| Formula | Space group | Method | Remark | Energy of mixing from V and Hf in the Im-3m structure [meV/atom] |
|---|---|---|---|---|
| HfV₃ intermetallic | Fm3̄m, cubic | PBEsol+SOC | doubtful: it includes the strain energy of another functional's geometry | 126.4 |